DFT results

With DFT (r2SCAN), we obtain for CsOsNbO₆ [Imma, No. 74] a Curie temperature of 56 K.
With r²SCAN+U, we obtain for CaV₄O₁₀ [Pmm2, No. 25] a √⟨u_a²⟩ of Ca at 298 K of 0.074 Å, a b-axis RMS displacement of Ca at 298 K of 0.096 Å, an rms vibrational amplitude of calcium in the c direction at 298 K of 0.093 Å, a √⟨u_a²⟩ of V at 298 K of 0.067 Å, a b-axis RMS displacement of V at 298 K of 0.066 Å and an rms vibrational amplitude of vanadium in the c direction at 298 K of 0.105 Å.
With DFT (r2SCAN), we obtain for the 197Au Mössbauer spectrum of Rh2AuSi4 [R-3m] a gold quadrupole splitting Δ of -3.10 mm/s, a principal component of the electric field gradient at the gold site of -29.2 ×10²¹ V/m² and an Au-site field-gradient asymmetry parameter of 0.00.
With r²SCAN+SOC, we obtain for BiCrTiO₆ [P4₂nm, No. 102] an anisotropy constant K of -0.11 MJ/m³ and a magnetocrystalline anisotropy energy of -0.068 meV per magnetic atom.
Calculations on Ba₂IrCu [Amm2, No. 38] with DFT (r2SCAN) yield a principal component of the electric field gradient at the iridium site of -23.3 ×10²¹ V/m², an Ir-site field-gradient asymmetry parameter of 0.60, a magnitude of the Ir quadrupole coupling constant of 459 MHz and a highest NQR transition frequency for Ir of 243 MHz.
Calculations on Si on O's site in rutile TiO2 [P42/mnm] (in the growth that favours it most) with r²SCAN with HSE06 band edges (remark: further charges may be stable) yield a formation energy in the +4 charge state with the Fermi level at the valence band maximum of -8.96 eV and a formation energy in the +3 charge state with the Fermi level at the valence band maximum of -5.74 eV.
With DFT (r2SCAN), we obtain for Ca2AgIrO6 [P1] an Ag-site field-gradient asymmetry parameter of 0.32, a principal component of the electric field gradient at the iridium site of -12.0 ×10²¹ V/m², an Ir-site field-gradient asymmetry parameter of 0.43, a magnitude of the Ir quadrupole coupling constant of 237 MHz and a highest NQR transition frequency for Ir of 122 MHz.
With DFT (r2SCAN), we obtain for ordered Sr₀.₇₅Ca₀.₂₅Au [Im3̄m, No. 229] a principal component of the electric field gradient at the gold site of -6.86 ×10²¹ V/m².
Calculations on Ce₃Au₃Bi₄ [I4̄3d, No. 220] (temp. 300 K) with r²SCAN+rVV10 yield a percent of heat-carrying phonon scattering due to four-phonon processes of 5 and an off-diagonal contribution to lattice thermal conductivity in percent of 9.
Calculations on MgMnSbO6 [P-31c] with hybrid DFT (HSE06) yield a computed electronic band gap of 0.1 eV.
Calculations on a neutral Zr monovacancy in Zr₅Os₄Ag [P4/mmm, No. 123] (2g (0, 0, 0.39), zirconium-rich growth) with DFT (r2SCAN) (remark: ends as Ag on Zr's site beside a vacancy of Ag) yield a defect formation enthalpy ΔHf of 2.2 eV.
With r²SCAN with HSE06 band edges, we obtain for N on O's site in NaBaP3O9 [P212121] (site 4a at 0.08 0.4 0.78, in the growth that favours it most) a defect formation energy at mid-gap of 1.08 eV.
With DFT (r2SCAN), we obtain for Ni5Rh5Ir2 [C2/m] a principal component of the electric field gradient at the iridium site of -3.15 ×10²¹ V/m², an Ir-site field-gradient asymmetry parameter of 0.23, a magnitude of the Ir quadrupole coupling constant of 62.2 MHz and a highest NQR transition frequency for Ir of 31.4 MHz.
With r²SCAN+rVV10, we obtain for HgH₂SCl₂ [Cmc2₁, No. 36] a principal component of the electric field gradient at the mercury site of -23.4 ×10²¹ V/m², a Hg-site field-gradient asymmetry parameter of 0.90, a magnitude of the Hg quadrupole coupling constant of 219 MHz and a highest NQR transition frequency for Hg of 123 MHz.
Calculations on the Mössbauer hyperfine parameters of 197Au in Ca₃Ag₂Au [P4/mmm, No. 123] with DFT (r2SCAN) yield a gold quadrupole splitting Δ of -0.04 mm/s, a principal component of the electric field gradient at the gold site of -0.37 ×10²¹ V/m² and an Au-site field-gradient asymmetry parameter of 0.00.
Calculations on a film of a-Al₀.₉Sc₀.₁O₁.₀₉N₀.₂₇ on Si with DFT (r2SCAN) (remark: a learned potential made the glass; this method failed its lab check) yield a density ρ of the insulating film of 3.121 g/cm³ and an insulator ε∞ of 3.236.